DFT results

formula & space group & system & theory & remark & substitution energy E_sub [eV] \\
\hline
C2GeSi4 & Cm, No. 8 & Al at the Si position (Al_{Si}) (site 5 of 8), 1 out of 24 & AM05 & doubtful: it includes the strain energy of another functional's geometry & 0.80 \\
S4V5 & I4/m, No. 87 & Na at the vanadium position (Na_{V}) (7-fold site), 1 out of 15 & r²SCAN+SOC & doubtful: it includes the strain energy of another functional's geometry & 1.42 \\
double perovskite CuIrO6Sr2 & - & Mn at the Cu position (Mn_{Cu}), 1 out of 5 & r2SCAN & not the ground state & -3.87 \\
HfNb2S8Zr & C2/m, No. 12 & P at the S position (P_{S}) (site 1 of 4), 1 out of 16 & r²SCAN+rVV10 & doubtful & 1.57 \\
MgCd5S6 & R3 & Zn substituting for Cd (site 3 of 3), 1 in 20 & PBEsol & - & -0.25 \\
SSe2Zn3 & Cc, No. 9 & Cl at the S position (Cl_{S}), 1 out of 6 & r2SCAN & doubtful & 1.93 \\
InNa3Sb2 & P21/c, No. 14 & Sn at the Sb position (Sn_{Sb}) (site 3 of 4), 1 out of 16 & SevenNet-l3i5 (machine-learned potential) & - & 0.67 \\
nine-layer rhombohedral barium ruthenate & - & Bi at the Ba position (Bi_{Ba}) (site 2 of 2), 1 out of 6 & PET-OMat-S (machine-learned potential) & - & 4.38 \\
LiN2V & I-42d, No. 122 & Zn at the Li position (Zn_{Li}), 1 out of 8 & SCAN+rVV10 & doubtful: it includes the strain energy of another functional's geometry & 1.32 \\
TaW2Mo3 & P4/mmm & Sn substituting for Ta, 1 in 4 & LDA & doubtful: it includes the strain energy of another functional's geometry & 1.24 \\
Pb3SSe2 & P-1, No. 2 & P at the Se position (P_{Se}) (site 1 of 2), 1 out of 8 & PBEsol & doubtful & 1.54 \\
Ge5Si2Sn5 & P3m1, No. 156 & P at the Ge position (P_{Ge}) (site 1 of 5), 1 out of 15 & PBEsol & doubtful & 0.17 \\
magnesium orthosilicate (Mg2SiO4) & P-3m1, No. 164 & C at the O position (C_{O}) (site 1 of 2), 1 out of 24 & PBEsol & - & 9.25 \\
4Hb-tantalum(IV) sulfide & P63/mmc, No. 194 & I at the S position (I_{S}) (site 1 of 2), 1 out of 24 & LDA & doubtful: it includes the strain energy of another functional's geometry & 0.85 \\
WC-type zirconium monotelluride & - & Cl at the Te position (Cl_{Te}), 1 out of 18 & r2SCAN & - & 0.68 \\
beta-aluminium titanate & Cmcm, No. 63 & Sn at the Ti position (Sn_{Ti}), 1 out of 6 & HSE06 & - & 5.22 \\
PdS6Ta2 & C2/m, No. 12 & Si at the S position (Si_{S}) (site 3 of 3), 1 out of 18 & PET-OMat-S (machine-learned potential) & doubtful: it includes the strain energy of another functional's geometry & 2.28 \\
AsTeY & Pnma, No. 62 & Sb at the Te position (Sb_{Te}), 1 out of 8 & r2SCAN & doubtful & 1.63 \\
KSrNb2O6 & Cmmm & S substituting for O (site 2 of 2), 1 in 18 & HSE06 & - & 4.16 \\
H4MgSr & Cmc21, No. 36 & Ba at the Sr position (Ba_{Sr}), 1 out of 8 & r2SCAN & - & -0.01 \\
Al2C2HfZr3 & P3m1, No. 156 & N at the C position (N_{C}) (next to 6 Zr), 1 out of 8 & SevenNet-l3i5 (machine-learned potential) & - & -1.80 \\
CsCl-type RhIn & Pm-3m & Ga substituting for In, 1 in 16 & r2SCAN & - & -0.12 \\
Al3Ga3Nb2 & P-4m2, No. 115 & Ta at the Nb position (Ta_{Nb}), 1 out of 8 & HSE06 & doubtful: it includes the strain energy of another functional's geometry & 0.56 \\
N4NbTa2V & P-6m2, No. 187 & Mo at the vanadium position (Mo_{V}), 1 out of 4 & HSE06 & - & 1.61 \\